Calculations on PtNaCsC$_2$ [P3m1] with r²SCAN yield a volume per atom of 26 A^3/atom. Calculations on TlSbTeSe [Pm] with r²SCAN+rVV10 yield a total magnetic moment per atom of 0.0 μB per atom. With r²SCAN, we obtain for Pa$_2$BaO$_6$ [Immm] a ρ of 8.95 g/cm3, an energy relative to competing phases of 82 meV per atom and an E$_{coh}$ of 7.25 eV/atom. With r²SCAN+U, we obtain for MnS2O7 [C2] a calculated smallest direct gap of 5.44 eV.